Relaxed structures from a DFT study of these cases:
- an O dangling bond (backed by one Si) with added OH near the interface of SiO2 on the polar faces of 4H-SiC
- an O dangling bond (backed by one Si) near the interface of SiO2 on the polar faces of 4H-SiC

They can include metastable forms and reference structures, such as a clean host or a free molecule. Learned potentials proposed many of the starting structures, and made any amorphous part.

A periodic cell (C91H8O64Si120), relaxed in r2SCAN:
283
Lattice="11.0972 0 0 -0.4268 11.089 0 -0.8096 0.6209 25.9901" pbc="T T T"
C 4.062 4.635 0.502
C 4.93 1.634 0.643
C 3.172 7.624 0.623
C 7.961 1.04 0.728
C 0.974 5.301 0.722
C 6.16 6.862 0.696
C 8.278 9.025 0.698
C 10.851 0.109 0.757
C 1.886 2.381 0.753
C 10.015 3.051 0.778
C 7.034 3.888 0.771
C 9.184 6.065 0.809
C 0.184 8.287 0.796
C 5.303 9.815 0.778
C 2.317 10.558 0.752
Si 3.625 2.898 1.231
Si 2.755 5.852 1.167
Si 6.596 2.174 1.342
Si 5.74 5.129 1.29
Si 7.855 7.319 1.348
Si 4.879 8.084 1.329
Si 1.896 8.816 1.338
Si 7.034 10.32 1.265
Si 1.46 0.66 1.374
Si 0.607 3.578 1.377
Si 8.738 4.315 1.385
Si -0.224 6.583 1.43
Si 9.985 9.497 1.373
Si 4.033 11.041 1.357
Si 9.633 1.363 1.488
C 2.751 5.841 3.12
C 6.594 2.149 3.228
C 3.62 2.897 3.158
C 5.729 5.109 3.19
C 7.876 7.316 3.229
C 4.879 8.07 3.212
C 1.905 8.803 3.226
C 7.034 10.31 3.185
C 4.034 11.034 3.235
C 1.469 0.666 3.253
C 9.602 1.386 3.323
C 0.619 3.607 3.256
C 8.736 4.354 3.256
C -0.221 6.569 3.282
C 10.001 9.519 3.253
Si 5.31 3.384 3.838
Si 2.341 4.124 3.817
Si 4.449 6.339 3.82
Si 1.497 7.07 3.847
Si 6.592 8.569 3.832
Si 6.171 0.427 3.856
Si 3.185 1.176 3.852
Si 0.21 1.893 3.915
Si 8.298 2.63 3.885
Si 10.445 4.841 3.887
Si 7.438 5.592 3.851
Si 9.582 7.802 3.884
Si 3.607 9.304 3.861
Si 0.619 10.024 3.876
Si 8.726 10.749 3.893
C 6.17 0.415 5.748
C 5.313 3.378 5.739
C 2.343 4.123 5.729
C 7.442 5.593 5.742
C 4.454 6.34 5.724
C 1.493 7.071 5.743
C 6.59 8.563 5.732
C 3.184 1.171 5.755
C 0.201 1.895 5.789
C 8.297 2.629 5.765
C 10.443 4.847 5.765
C 9.585 7.805 5.766
C 3.607 9.301 5.755
C 0.622 10.027 5.769
C 8.724 10.752 5.773
Si 1.482 0.666 6.401
Si 9.579 1.393 6.384
Si 6.585 2.135 6.376
Si 3.613 2.89 6.384
Si 0.64 3.626 6.379
Si 8.727 4.358 6.371
Si 5.729 5.108 6.359
Si 2.763 5.841 6.38
Si -0.216 6.576 6.37
Si 7.865 7.325 6.361
Si 4.884 8.064 6.369
Si 1.908 8.796 6.387
Si 10.01 9.529 6.396
Si 7.015 10.275 6.393
Si 4.037 11.024 6.388
C 8.73 4.356 8.247
C 5.726 5.11 8.243
C -0.213 6.58 8.245
C 7.861 7.331 8.236
C 1.479 0.669 8.29
C 9.577 1.39 8.256
C 6.581 2.126 8.258
C 3.613 2.884 8.284
C 0.644 3.627 8.257
C 2.759 5.84 8.278
C 4.885 8.062 8.264
C 1.907 8.796 8.277
C 10.011 9.534 8.28
C 7.013 10.278 8.284
C 4.034 11.02 8.284
Si 6.992 3.857 8.84
Si 9.162 6.113 8.829
Si 7.873 0.917 8.916
Si 4.882 1.651 8.941
Si 1.91 2.4 8.927
Si 10.039 3.105 8.852
Si 4.033 4.607 8.92
Si 1.052 5.345 8.912
Si 6.163 6.83 8.89
Si 3.187 7.565 8.918
Si 0.198 8.3 8.902
Si 8.296 9.045 8.904
Si 5.307 9.783 8.922
Si 2.332 10.521 8.917
Si -0.664 11.265 8.909
C 10.05 3.094 10.713
C 6.983 3.848 10.691
C 9.161 6.118 10.677
C 7.876 0.921 10.826
C 1.907 2.408 10.833
C 4.036 4.607 10.828
C 1.051 5.342 10.82
C 6.163 6.828 10.787
C 3.189 7.566 10.825
C 0.193 8.294 10.792
C 8.294 9.044 10.798
C 5.306 9.782 10.825
C 2.327 10.522 10.805
C -0.668 11.273 10.8
C 4.879 1.649 10.871
Si 8.731 4.353 11.109
Si 1.472 0.673 11.416
Si 5.769 5.091 11.397
Si -0.258 6.559 11.402
Si 7.88 7.298 11.392
Si 1.894 8.799 11.428
Si 10.014 9.541 11.4
Si 7.016 10.277 11.441
Si 9.586 1.425 11.457
Si 6.605 2.163 11.457
Si 3.599 2.899 11.509
Si 0.603 3.621 11.461
Si 2.762 5.842 11.461
Si 4.898 8.058 11.468
Si 4.02 10.996 11.487
C 8.736 4.337 12.833
C 1.476 0.674 13.268
C 5.812 5.079 13.28
C -0.287 6.532 13.304
C 7.897 7.269 13.287
C 1.874 8.797 13.306
C 10.015 9.555 13.268
C 7.012 10.275 13.326
C 9.583 1.449 13.431
C 6.619 2.176 13.391
C 0.563 3.626 13.41
C 2.779 5.856 13.368
C 4.912 8.051 13.412
C 4.019 10.979 13.412
C 3.581 2.917 13.476
Si 7.635 5.436 13.809
Si 8.359 2.875 13.893
Si 10.194 4.79 13.86
Si 4.549 6.296 13.932
Si 1.417 7.071 13.906
Si 9.594 7.812 13.85
Si 0.612 10.049 13.903
Si 8.723 10.773 13.922
Si 6.169 0.427 13.971
Si 3.157 1.142 13.981
Si 0.226 1.874 14.003
Si 5.347 3.411 13.975
Si 6.655 8.522 13.966
Si 3.552 9.215 14.043
Si 2.242 4.192 14.052
C 8.719 4.406 15.158
H 1.256 7.142 15.354
O 9.531 7.934 15.483
O 8.702 10.493 15.541
O 6.072 0.445 15.592
O 2.955 1.01 15.612
O 0.449 1.685 15.639
O 5.52 3.627 15.61
O 4.783 6.162 15.565
O 6.971 8.543 15.605
O 0.654 10.222 15.551
O 1.993 4.482 15.671
O 3.326 8.941 15.665
Si 8.473 8.994 16.124
Si 1.502 0.57 16.232
H 8.706 4.444 16.244
Si 5.185 4.916 16.534
Si 2.398 5.127 17.108
O 2.444 6.746 17.112
Si 3.083 8.239 17.12
Si 6.242 0.75 17.152
O 7.494 1.763 17.325
O 3.88 4.561 17.423
O 6.266 5.297 17.672
O 8.753 8.94 17.693
O 4.919 1.479 17.762
O 4.544 8.178 17.799
O 1.244 11.51 17.842
O 6.081 10.407 17.874
O 9.51 11.474 17.865
O 10.104 1.831 18.039
O 2.097 9.095 18.092
O 1.504 4.587 18.346
Si 8.561 2.216 18.439
O 8.669 3.826 18.548
Si 5.577 9.071 18.645
H 10.106 11.141 18.557
O 8.958 6.502 18.734
Si 8.388 8.003 18.947
Si 1.515 10.334 18.948
O 6.779 8.077 19.067
Si 4.57 2.23 19.16
O 3.003 2.608 19.298
Si 5.87 5.063 19.268
O 5.501 3.5 19.439
Si 8.682 5.115 19.529
Si 1.891 3.712 19.667
H 4.804 5.946 19.73
O 0.061 10.081 19.652
O 8.101 1.494 19.816
O 4.853 9.56 19.99
O 0.536 3.012 20.224
O 7.204 5.283 20.167
O 2.512 10.67 20.195
O 4.973 1.171 20.306
O 9.057 8.623 20.27
O 9.789 4.881 20.674
Si 4.07 10.773 20.688
Si -1.003 9.713 20.837
O 2.443 4.663 20.891
Si 8.654 1.192 21.3
Si -0.512 3.619 21.315
O 9.254 11.018 21.296
O 9.524 2.491 21.741
O 1.054 6.714 21.752
O -0.216 9.043 22.075
O 7.355 0.941 22.246
Si 1.659 5.265 22.183
O 4.53 10.67 22.237
O 0.415 4.241 22.513
Si 0.199 7.647 22.762
Si 5.622 11.528 23.091
O 9.965 6.812 23.201
O 2.537 5.539 23.513
O 5.217 1.576 23.844
O 8.841 4.463 24.092
O 1.143 7.927 24.05
O 4.09 3.703 24.215
O 9.772 2.034 24.315
O 5.087 5.988 24.311
O 3.94 8.181 24.265
O 6.68 8.248 24.273
O 2.393 10.118 24.331
O 8.707 10.378 24.325
O 6.157 10.653 24.324
O -0.001 11.231 24.327
O 2.615 1.584 24.362
Si 9.593 5.882 24.468
Si 3.681 5.183 24.61
Si 4.065 2.21 24.753
Si 5.325 7.513 24.819
Si 2.447 8.564 24.767
Si 7.319 9.669 24.838
Si 1.499 11.317 24.901
Si 9.634 11.625 24.885
Si 8.803 3.125 25.041
O 7.45 2.141 25.319
O -0.09 5.671 25.279
O 8.547 6.764 25.349
H 0.996 3.013 25.648
H 6.256 4.498 25.666
H -0.645 8.862 25.691
H 4.46 10.446 25.677

A periodic cell (C91H8O64Si120), relaxed in r2SCAN:
283
Lattice="11.0972 0 0 -0.4268 11.089 0 -0.8096 0.6209 25.9901" pbc="T T T"
C 4.06 4.631 0.51
C 4.926 1.632 0.646
C 3.169 7.622 0.623
C 7.958 1.037 0.729
C 0.969 5.298 0.722
C 6.155 6.859 0.696
C 8.273 9.023 0.695
C 10.847 0.109 0.753
C 1.884 2.38 0.754
C 10.012 3.048 0.777
C 7.031 3.886 0.771
C 9.181 6.063 0.81
C 0.18 8.286 0.796
C 5.3 9.813 0.779
C 2.314 10.557 0.752
Si 3.623 2.895 1.234
Si 2.752 5.85 1.167
Si 6.593 2.171 1.341
Si 5.737 5.126 1.292
Si 7.851 7.317 1.346
Si 4.875 8.082 1.328
Si 1.893 8.815 1.336
Si 7.03 10.317 1.264
Si 1.456 0.658 1.372
Si 0.603 3.576 1.376
Si 8.736 4.313 1.383
Si -0.228 6.582 1.429
Si 9.98 9.496 1.368
Si 4.03 11.039 1.357
Si 9.63 1.362 1.487
C 2.749 5.84 3.122
C 6.593 2.147 3.229
C 3.618 2.895 3.16
C 5.728 5.108 3.192
C 7.874 7.316 3.229
C 4.877 8.068 3.212
C 1.904 8.802 3.226
C 7.033 10.308 3.185
C 4.033 11.032 3.236
C 1.467 0.665 3.253
C 9.601 1.385 3.323
C 0.618 3.606 3.256
C 8.735 4.352 3.257
C -0.223 6.569 3.283
C 9.999 9.518 3.251
Si 5.309 3.383 3.838
Si 2.339 4.122 3.817
Si 4.448 6.337 3.819
Si 1.496 7.069 3.846
Si 6.591 8.567 3.831
Si 6.17 0.426 3.855
Si 3.183 1.175 3.852
Si 0.209 1.892 3.914
Si 8.297 2.629 3.884
Si 10.444 4.84 3.886
Si 7.438 5.591 3.85
Si 9.581 7.801 3.882
Si 3.605 9.303 3.86
Si 0.618 10.023 3.874
Si 8.725 10.748 3.891
C 6.17 0.414 5.749
C 5.313 3.378 5.74
C 2.343 4.122 5.73
C 7.442 5.593 5.742
C 4.454 6.34 5.725
C 1.494 7.07 5.743
C 6.59 8.562 5.732
C 3.184 1.17 5.755
C 0.201 1.894 5.789
C 8.297 2.629 5.766
C 10.443 4.846 5.766
C 9.585 7.804 5.765
C 3.608 9.301 5.755
C 0.622 10.027 5.769
C 8.725 10.752 5.773
Si 1.482 0.666 6.4
Si 9.579 1.393 6.383
Si 6.586 2.135 6.375
Si 3.613 2.89 6.383
Si 0.64 3.626 6.378
Si 8.728 4.358 6.37
Si 5.73 5.108 6.359
Si 2.763 5.841 6.38
Si -0.216 6.575 6.369
Si 7.865 7.325 6.361
Si 4.885 8.064 6.368
Si 1.908 8.795 6.386
Si 10.011 9.529 6.395
Si 7.016 10.275 6.391
Si 4.038 11.024 6.386
C 8.732 4.357 8.248
C 5.728 5.111 8.244
C -0.211 6.581 8.246
C 7.864 7.332 8.237
C 1.481 0.669 8.29
C 9.578 1.391 8.256
C 6.583 2.127 8.259
C 3.615 2.885 8.284
C 0.646 3.627 8.258
C 2.761 5.84 8.279
C 4.888 8.063 8.265
C 1.909 8.795 8.277
C 10.012 9.534 8.28
C 7.016 10.279 8.284
C 4.037 11.021 8.284
Si 6.994 3.858 8.84
Si 9.164 6.114 8.829
Si 7.875 0.917 8.915
Si 4.884 1.652 8.94
Si 1.913 2.401 8.925
Si 10.041 3.106 8.851
Si 4.035 4.608 8.92
Si 1.055 5.346 8.912
Si 6.166 6.831 8.89
Si 3.19 7.564 8.917
Si 0.199 8.3 8.902
Si 8.298 9.045 8.904
Si 5.311 9.783 8.921
Si 2.335 10.521 8.912
Si -0.662 11.265 8.907
C 10.053 3.096 10.713
C 6.987 3.849 10.691
C 9.164 6.12 10.679
C 7.879 0.922 10.826
C 1.911 2.409 10.832
C 4.039 4.609 10.831
C 1.054 5.344 10.823
C 6.168 6.83 10.789
C 3.196 7.565 10.825
C 0.196 8.295 10.793
C 8.297 9.045 10.8
C 5.313 9.784 10.826
C 2.333 10.521 10.799
C -0.665 11.273 10.799
C 4.882 1.652 10.871
Si 8.734 4.355 11.11
Si 1.479 0.67 11.405
Si 5.773 5.093 11.397
Si -0.256 6.562 11.404
Si 7.883 7.3 11.396
Si 1.9 8.798 11.421
Si 10.015 9.542 11.401
Si 7.022 10.28 11.446
Si 9.588 1.424 11.451
Si 6.608 2.166 11.456
Si 3.603 2.902 11.511
Si 0.607 3.623 11.458
Si 2.766 5.842 11.466
Si 4.904 8.06 11.468
Si 4.026 10.998 11.48
C 8.741 4.34 12.835
C 1.488 0.668 13.258
C 5.817 5.082 13.278
C -0.283 6.534 13.307
C 7.902 7.272 13.295
C 1.883 8.795 13.295
C 10.018 9.557 13.271
C 7.023 10.282 13.338
C 9.587 1.45 13.426
C 6.624 2.18 13.389
C 0.568 3.625 13.412
C 2.784 5.857 13.378
C 4.921 8.056 13.412
C 4.026 10.982 13.401
C 3.586 2.922 13.486
Si 7.639 5.439 13.811
Si 8.362 2.879 13.892
Si 10.198 4.793 13.863
Si 4.558 6.301 13.934
Si 1.421 7.076 13.907
Si 9.597 7.815 13.861
Si 0.621 10.039 13.885
Si 8.733 10.778 13.94
Si 6.172 0.433 13.971
Si 3.17 1.142 13.971
Si 0.234 1.864 13.961
Si 5.357 3.417 13.98
Si 6.663 8.529 13.974
Si 3.56 9.222 14.034
Si 2.243 4.196 14.068
C 8.723 4.406 15.162
H 1.251 7.163 15.351
O 9.536 7.949 15.494
O 0.671 10.193 15.535
O 6.049 0.464 15.589
O 2.968 0.998 15.604
O 0.457 1.633 15.608
O 5.548 3.641 15.611
O 4.806 6.174 15.562
O 6.985 8.57 15.609
O 8.737 10.522 15.573
O 1.956 4.484 15.69
O 3.333 8.971 15.655
Si 8.484 9.012 16.143
Si 1.535 0.522 16.221
H 8.714 4.441 16.249
Si 5.195 4.928 16.536
H -0.083 2.608 16.764
Si 6.223 0.775 17.149
Si 2.404 5.158 17.115
O 2.464 6.771 17.068
Si 3.08 8.27 17.111
O 7.503 1.754 17.309
O 3.876 4.556 17.39
O -0.377 2.971 17.626
O 6.243 5.326 17.696
O 8.747 8.97 17.714
O 4.915 1.528 17.759
O 4.537 8.202 17.792
O 1.203 11.508 17.824
O 6.055 10.431 17.869
O 10.068 1.772 18.15
O 2.084 9.118 18.07
O 1.552 4.703 18.406
Si 8.519 2.209 18.473
Si 5.558 9.099 18.647
O 8.467 3.805 18.665
O 8.903 6.498 18.741
Si 1.462 10.337 18.943
Si 8.367 8.015 18.959
O 6.759 8.109 19.067
Si 4.539 2.264 19.161
O 2.968 2.629 19.273
Si 5.818 5.106 19.29
O 5.455 3.54 19.468
Si 8.598 5.135 19.575
O 0.044 10.03 19.646
Si 1.874 3.742 19.682
H 4.727 5.981 19.707
O 8.093 1.359 19.785
O 4.824 9.588 19.985
O 0.514 3.055 20.231
O 7.126 5.372 20.217
O 2.479 10.693 20.174
O 4.938 1.197 20.3
O 9.027 8.618 20.292
O 9.732 4.897 20.692
Si 4.031 10.797 20.677
Si 10.087 9.707 20.829
O 2.446 4.636 20.943
Si 8.646 1.154 21.292
Si -0.554 3.633 21.311
O 9.261 11.002 21.341
O 9.476 2.491 21.696
O 1.049 6.7 21.764
O -0.223 9.034 22.073
O 7.338 0.927 22.236
Si 1.634 5.248 22.209
O 4.492 10.69 22.229
O 0.367 4.243 22.524
Si 0.191 7.645 22.761
Si 5.605 11.522 23.081
O 9.957 6.81 23.205
O 2.501 5.52 23.549
O 5.218 1.573 23.853
O 8.829 4.462 24.094
O 1.135 7.926 24.053
O 4.091 3.701 24.221
O 9.765 2.032 24.304
O 5.071 5.986 24.312
O 3.935 8.182 24.265
O 6.677 8.237 24.275
O 2.389 10.117 24.332
O 8.697 10.379 24.326
O 6.141 10.636 24.309
O -0.006 11.229 24.328
O 2.611 1.583 24.364
Si 9.588 5.879 24.467
Si 3.669 5.176 24.619
Si 4.062 2.207 24.755
Si 5.318 7.509 24.817
Si 2.44 8.561 24.765
Si 7.309 9.665 24.832
Si 1.494 11.316 24.9
Si 9.627 11.625 24.879
Si 8.799 3.121 25.038
O 7.45 2.133 25.32
O -0.097 5.664 25.281
O 8.545 6.763 25.352
H 0.995 3.013 25.649
H 6.252 4.496 25.666
H -0.647 8.859 25.69
H 4.457 10.444 25.677

A periodic cell (C91H8O64Si120, charge +1, net moment 1 μB), relaxed in r2SCAN:
283
Lattice="11.0972 0 0 -0.4268 11.089 0 -0.8096 0.6209 25.9901" pbc="T T T"
C 4.059 4.636 0.5
C 4.928 1.636 0.639
C 3.17 7.625 0.619
C 7.961 1.041 0.723
C 1.884 2.382 0.75
C 0.968 5.298 0.713
C 6.159 6.863 0.692
C 8.277 9.026 0.694
C 2.317 10.56 0.748
C 10.85 0.109 0.754
C 10.012 3.049 0.776
C 7.03 3.888 0.768
C 9.185 6.062 0.8
C 0.184 8.288 0.793
C 5.302 9.816 0.774
Si 3.623 2.901 1.226
Si 2.753 5.857 1.162
Si 6.59 2.174 1.337
Si 5.735 5.131 1.285
Si 7.851 7.325 1.344
Si 4.876 8.086 1.323
Si 1.896 8.82 1.333
Si 7.03 10.321 1.258
Si 1.457 0.66 1.368
Si 0.601 3.576 1.375
Si 8.734 4.313 1.38
Si -0.226 6.59 1.428
Si 9.981 9.5 1.368
Si 4.03 11.044 1.351
Si 9.632 1.363 1.486
C 2.749 5.841 3.118
C 6.594 2.147 3.225
C 3.619 2.896 3.156
C 5.728 5.109 3.187
C 7.877 7.316 3.226
C 4.878 8.069 3.209
C 1.905 8.803 3.224
C 7.034 10.309 3.182
C 4.034 11.034 3.233
C 1.468 0.667 3.251
C 9.602 1.385 3.322
C 0.618 3.607 3.254
C 8.735 4.353 3.254
C -0.222 6.569 3.28
C 10.001 9.518 3.251
Si 3.183 1.177 3.849
Si 5.307 3.385 3.835
Si 2.339 4.124 3.815
Si 7.436 5.592 3.848
Si 4.447 6.34 3.817
Si 1.497 7.072 3.845
Si 6.59 8.57 3.829
Si 6.169 0.427 3.853
Si 0.209 1.893 3.913
Si 8.296 2.63 3.882
Si 10.443 4.842 3.884
Si 9.58 7.804 3.883
Si 3.605 9.306 3.858
Si 0.618 10.026 3.873
Si 8.725 10.749 3.891
C 6.17 0.413 5.747
C 5.313 3.376 5.737
C 2.343 4.122 5.729
C 7.442 5.592 5.74
C 4.454 6.34 5.722
C 1.494 7.07 5.741
C 6.59 8.562 5.729
C 3.184 1.169 5.754
C 0.201 1.894 5.789
C 8.297 2.628 5.764
C 10.443 4.846 5.764
C 9.585 7.804 5.765
C 3.608 9.301 5.753
C 0.622 10.027 5.769
C 8.725 10.751 5.773
Si 1.483 0.665 6.401
Si 9.58 1.392 6.384
Si 6.587 2.133 6.375
Si 3.614 2.888 6.384
Si 0.64 3.624 6.379
Si 8.729 4.356 6.369
Si 5.73 5.106 6.357
Si 2.764 5.839 6.379
Si -0.215 6.574 6.369
Si 7.866 7.323 6.36
Si 4.885 8.063 6.368
Si 1.909 8.794 6.387
Si 10.013 9.528 6.396
Si 7.016 10.274 6.393
Si 4.038 11.022 6.387
C 8.731 4.355 8.247
C 5.726 5.109 8.241
C -0.212 6.58 8.245
C 7.862 7.331 8.236
C 1.48 0.668 8.291
C 9.577 1.389 8.257
C 6.581 2.124 8.258
C 3.613 2.884 8.283
C 0.645 3.626 8.258
C 2.759 5.84 8.277
C 4.886 8.062 8.263
C 1.907 8.795 8.277
C 10.012 9.534 8.28
C 7.014 10.278 8.284
C 4.035 11.019 8.284
Si 6.993 3.854 8.841
Si 9.164 6.111 8.829
Si 7.875 0.914 8.92
Si 4.884 1.649 8.944
Si 1.912 2.398 8.93
Si 10.041 3.103 8.856
Si 4.035 4.605 8.921
Si 1.055 5.343 8.914
Si 6.164 6.828 8.89
Si 3.189 7.563 8.919
Si 0.2 8.298 8.905
Si 8.298 9.043 8.906
Si 5.309 9.781 8.924
Si 2.334 10.519 8.92
Si -0.662 11.263 8.913
C 10.052 3.091 10.717
C 6.983 3.846 10.69
C 9.162 6.117 10.676
C 7.877 0.921 10.829
C 1.908 2.408 10.834
C 4.037 4.607 10.827
C 1.052 5.34 10.821
C 6.164 6.828 10.785
C 3.19 7.566 10.824
C 0.193 8.293 10.795
C 8.295 9.043 10.8
C 5.308 9.782 10.827
C 2.329 10.521 10.806
C -0.668 11.272 10.803
C 4.88 1.649 10.872
Si 8.728 4.355 11.112
Si 1.472 0.674 11.422
Si 5.768 5.093 11.4
Si -0.258 6.559 11.406
Si 7.878 7.298 11.393
Si 1.894 8.8 11.434
Si 10.013 9.542 11.408
Si 7.016 10.279 11.449
Si 9.585 1.424 11.467
Si 6.604 2.164 11.464
Si 3.599 2.901 11.515
Si 0.603 3.621 11.47
Si 2.761 5.843 11.466
Si 4.896 8.059 11.47
Si 4.02 10.998 11.493
C 8.742 4.33 12.835
C 1.48 0.672 13.271
C 5.816 5.077 13.277
C -0.283 6.527 13.303
C 7.899 7.264 13.283
C 1.876 8.795 13.307
C 10.018 9.552 13.278
C 7.017 10.274 13.336
C 9.585 1.445 13.442
C 6.621 2.175 13.393
C 0.566 3.622 13.415
C 2.782 5.856 13.369
C 4.913 8.05 13.406
C 4.022 10.978 13.413
C 3.584 2.919 13.476
Si 7.636 5.433 13.813
Si 9.595 7.805 13.85
Si 8.357 2.877 13.902
Si 10.195 4.788 13.868
Si 4.551 6.296 13.937
Si 1.419 7.071 13.914
Si 0.619 10.049 13.914
Si 8.726 10.769 13.932
Si 6.168 0.429 13.983
Si 3.161 1.145 13.984
Si 0.231 1.87 14.014
Si 5.349 3.413 13.984
Si 6.652 8.517 13.961
Si 3.554 9.215 14.05
Si 2.243 4.194 14.063
C 8.717 4.409 15.161
H 1.253 7.144 15.36
O 9.526 7.915 15.482
O 6.073 0.451 15.598
O 2.961 1.022 15.611
O 0.44 1.662 15.648
O 5.527 3.635 15.612
O 4.791 6.166 15.563
O 6.964 8.535 15.596
O 0.662 10.225 15.559
O 8.715 10.482 15.57
O 1.987 4.487 15.674
O 3.33 8.938 15.663
Si 8.46 8.953 16.132
H 8.702 4.448 16.247
Si 1.522 0.57 16.254
Si 5.187 4.922 16.542
H 9.285 11.347 17.011
Si 2.396 5.134 17.116
O 2.446 6.751 17.103
Si 3.082 8.248 17.131
Si 6.234 0.758 17.166
O 7.496 1.762 17.325
O 3.877 4.563 17.416
O 6.266 5.313 17.673
O 8.74 8.942 17.691
O 4.914 1.49 17.766
O 4.547 8.182 17.798
O 1.691 0.435 17.85
O 6.079 10.409 17.871
O 10.083 1.852 18.004
O 9.515 11.483 17.951
O 2.102 9.113 18.082
O 1.503 4.591 18.349
Si 8.553 2.241 18.447
O 8.66 3.852 18.537
O 8.964 6.522 18.74
Si 5.575 9.075 18.652
Si 8.384 8.018 18.965
Si 1.5 10.339 18.958
O 6.774 8.077 19.064
Si 4.574 2.242 19.17
O 3.011 2.626 19.313
Si 5.874 5.077 19.273
O 5.511 3.511 19.43
Si 8.684 5.134 19.53
Si 1.89 3.721 19.676
H 4.801 5.954 19.731
O 0.106 10.006 19.686
O 8.096 1.533 19.825
O 4.859 9.569 19.996
O 0.537 3.022 20.233
O 7.207 5.301 20.171
O 2.525 10.694 20.183
O 4.993 1.184 20.31
O 9.031 8.653 20.283
O 9.793 4.893 20.669
Si 4.073 10.786 20.685
Si -1.002 9.737 20.824
O 2.437 4.685 20.893
Si 8.663 1.21 21.301
Si -0.513 3.633 21.318
O 9.267 11.047 21.295
O 9.52 2.514 21.755
O 1.047 6.74 21.754
O -0.263 9.063 22.103
Si 1.65 5.29 22.18
O 4.529 10.683 22.238
O 7.365 0.949 22.252
O 0.408 4.264 22.518
Si 0.18 7.669 22.757
Si 5.627 11.536 23.083
O 9.957 6.811 23.198
O 2.531 5.558 23.515
O 5.226 1.584 23.849
O 8.83 4.465 24.096
O 1.125 7.936 24.056
O 4.08 3.707 24.211
O 9.773 2.034 24.317
O 5.089 5.985 24.313
O 3.935 8.176 24.263
O 6.682 8.245 24.274
O 2.4 10.12 24.331
O 8.707 10.376 24.326
O 6.154 10.655 24.323
O 0 11.229 24.328
O 2.614 1.586 24.361
Si 9.589 5.882 24.456
Si 3.676 5.188 24.598
Si 4.064 2.213 24.743
Si 5.323 7.513 24.809
Si 2.44 8.562 24.755
Si 7.316 9.671 24.828
Si 1.5 11.317 24.892
Si 9.634 11.624 24.876
Si 8.8 3.123 25.035
O 7.449 2.138 25.32
O -0.098 5.676 25.282
O 8.552 6.768 25.352
H 0.993 3.015 25.644
H 6.253 4.496 25.663
H -0.645 8.861 25.688
H 4.459 10.446 25.672
